First-principles data

Compound, Symmetry, Case, Theory, Result
Ca₃As₂ (calcium arsenide), "R3̄c, #167", -, DFT-r2SCAN, cell volume per atom 31.1 Å3/atom
NbSe₄ (niobium selenide), "P4/mcc, #124", -, DFT-r2SCAN, ρ_calc 5.95 g/cm3; energy relative to the most stable decomposition products 49 meV/atom; cohesive energy Ec 3.91 eV atom⁻¹; DOS at EF 0.23 per eV per atom
Fe₉P (iron phosphide), "P6₃/mmc, #194", -, DFT-r2SCAN, ρ_calc 7.59 g/cm3; energy relative to the most stable decomposition products 43 meV/atom; cohesive energy Ec 4.60 eV atom⁻¹; DOS at EF 0.53 per eV per atom
Y2Co3Al, R-3m, -, DFT-r2SCAN, E_f -0.21 eV atom⁻¹
CrSnSeO₄, "P1, #1", -, r2SCAN+U+rVV10, maximum on-site magnetic moment 2.46 Bohr magnetons; spontaneous magnetization 0.03 T; magnitude of the spin polarisation P at the Fermi energy 54 %; energy change from FM to the most stable non-FM ordering -24 meV per magnetic atom
ZnGeSiO₅, "C2/c, #15", -, DFT-r2SCAN, E_f -2.17 eV atom⁻¹
AlVN2, P63/mmc, -, DFT-HSE06, calculated direct band gap 1.83 eV
NaBa₂BiO (sodium barium bismuth oxide), "P4/mmm, #123", -, r2SCAN+rVV10, cell volume per atom 28.9 Å3/atom
NaScGeS₄, "Pnma, #62", "gap: G0W0, wavelength: 589, thickness: 500", "r2SCAN with independent particles and G0W0's gap, at 589 nm", refractive index n at 589 nm (below the direct band gap) 2.37; birefringence Δn at 589 nm for a photon energy below the direct gap 0.095
MnAuSi₂ (manganese gold silicide), "Pmmn, #59", -, DFT-r2SCAN, cell volume per atom 13.2 Å3/atom
Zr₂(CN₂)N₂, "P6₃/mmc, #194", -, the RPA on formation and cohesion (on r2SCAN's orbitals), RPA cohesive energy 6.54 eV atom⁻¹
Be4Si3CN8, P1, -, DFT-r2SCAN, E_f -1.11 eV atom⁻¹
FePdTeO₆, "P312, #149", -, r2SCAN+U, bulk elastic modulus 141 GPa
Mn2Al2Sn3Si2, Immm, -, DFT-r2SCAN, E_f -0.03 eV atom⁻¹
Mn2Ga5, P4/mbm, -, DFT-r2SCAN, "energy lowering from the most stable collinear to a non-collinear spin structure 46.5 meV per magnetic atom; energy gain of noncollinear order at fixed geometry 34.1 meV per magnetic atom; stabilisation energy of non-coplanar magnetic order with respect to the lowest-energy planar or collinear order 0.0 meV per magnetic atom; energy gain ΔE of the lowest spin order identified, collinear or noncollinear, vs. the candidate's own order 46.5 meV per magnetic atom; angle between the nearest non-collinear spins 84 deg; stabilization energy of the lowest collinear or noncollinear state relative to the ferromagnet 47 meV per magnetic atom"
Cr₃WO₆ (chromium tungsten oxide), "R3̄, #148", -, r2SCAN+U, maximum on-site magnetic moment 2.48 Bohr magnetons; spontaneous magnetization 0.00 T; energy change from FM to the most stable non-FM ordering -85 meV per magnetic atom